First-principles data

At the ωB97M-V/C-PCM//B3LYP-D4 level, the reaction of CH₃C(O)OOH with SiF(SiH₃)₃ in water to give CH₃COOH and SiF(SiH₃)₂(OSiH₃) (solutes in molecular (undissociated) form, 1 M in pure water, implicit solvation only) (remark: checked against only a few measurements) shows a Gibbs energy of reaction at 25 °C of -521.4 kJ/mol. According to ωB97M-V/C-PCM//B3LYP-D4, the aqueous reaction SiF(OSiH3)3 + H2O2 → SiF(OOH)(OSiH3)2 + SiH3(OH) (undissociated molecules at 1 mol/L in pure water, no explicit solvent) (remark: checked against only a few measurements) has a Gibbs energy of reaction at 25 °C of 35.1 kJ/mol. At the ωB97M-V/C-PCM//B3LYP-D4 level, the reaction of HBr with Ga(OH)₂(AsH₂)(H₂O) in water to give AsH₃ and GaBr(OH)₂(H₂O) (solutes in molecular (undissociated) form, 1 M in pure water, implicit solvation only) (remark: checked against only a few measurements) shows a Gibbs energy of reaction at 25 °C of -74.0 kJ/mol. According to LC-ωPBE-D3(BJ)/SMD//B3LYP-D4, the reaction of SiF₂(NH₂)(NHSiH₃) with H₂O in water to give SiH₃(NH₂) and SiF₂(OH)(NH₂) (solutes in molecular (undissociated) form, 1 M in pure water, implicit solvation only) (remark: checked against only a few measurements) has a Gibbs energy of reaction at 25 °C of -28.6 kJ/mol. According to ωB97M-V/C-PCM//B3LYP-D4, the reaction of HF with Ge(SiH₃)₃(SiH₂OH) in water to give SiH₂F(OH) and GeH(SiH₃)₃ (solutes in molecular (undissociated) form, 1 M in pure water, implicit solvation only) (remark: checked against only a few measurements) has a Gibbs energy of reaction at 25 °C of -125.2 kJ/mol. At the ωB97M-V/C-PCM//B3LYP-D4 level, the reaction of H₂O₂ with SiBr(SiH₃)₃ in water to give HBr and Si(OOH)(SiH₃)₃ (solutes in molecular (undissociated) form, 1 M in pure water, implicit solvation only) (remark: checked against only a few measurements) shows a Gibbs energy of reaction at 25 °C of 33.6 kJ/mol. At the r2SCAN-D4/SMD//B3LYP-D4 level, the aqueous substitution reaction between H₃PO₄ and Ti(OH)₃(OSi(OH)₃) yielding Ti(OH)₃(OP(O)(OH)₂) and Si(OH)₄ (solutes in molecular (undissociated) form, 1 M in pure water, implicit solvation only) (remark: checked against only a few measurements) shows a Gibbs energy of reaction at 25 °C of -8.0 kJ/mol. At the r2SCAN-D4/SMD//B3LYP-D4 level, the aqueous reaction HF + H10N6OSi4 (SMILES O[Si]12N[SiH]3N[SiH](N[SiH](N3)N1)N2) → H11FN6OSi4 (SMILES N[SiH]1N[SiH]2N[SiH](N1)N[Si](O)(F)N2) (solutes in molecular (undissociated) form, 1 M in pure water, implicit solvation only) (remark: checked against only a few measurements; the continuum hydrates HF too weakly) shows a Gibbs energy of reaction at 25 °C of -135.8 kJ/mol. At the DLPNO-CCSD(T)/CBS//B3LYP-D4 plus ωB97M-V/SMD solvation level, the aqueous reaction H2O2 + SiH(SiH3)2(SiH2OH) → H2O + SiH(SiH3)2(OSiH2OH) (undissociated molecules at 1 mol/L in pure water, no explicit solvent) (remark: checked against only a few measurements) shows a Gibbs energy of reaction at 25 °C of -519.4 kJ/mol. At the ωB97M-V/SMD//B3LYP-D4 level, the aqueous reaction HF + SiH2(SiH3)2 → SiHF(SiH3)2 + H2 (undissociated molecules at 1 mol/L in pure water, no explicit solvent) (remark: checked against only a few measurements; the continuum hydrates HF too weakly) shows a Gibbs energy of reaction at 25 °C of -73.3 kJ/mol and an electronic energy of reaction of -69.1 kJ/mol. According to ωB97M-V/SMD//B3LYP-D4, the reaction of CH₃C(O)OOH with Si(OH)(PH₂)(SiH₃)₂ in water to give CH₃COOH and Si(OH)(PH₂)(SiH₃)(OSiH₃) (solutes in molecular (undissociated) form, 1 M in pure water, implicit solvation only) (remark: checked against only a few measurements) has a Gibbs energy of reaction at 25 °C of -528.7 kJ/mol and an electronic energy of reaction of -535.6 kJ/mol. According to r2SCAN-D4/SMD//B3LYP-D4, the reaction of CH₃C(O)OOH with SiH(GeH₃)(SiH₃)₂ in water to give CH₃COOH and SiH(GeH₃)(SiH₃)(OSiH₃) (solutes in molecular (undissociated) form, 1 M in pure water, implicit solvation only) (remark: checked against only a few measurements) has a Gibbs energy of reaction at 25 °C of -460.3 kJ/mol.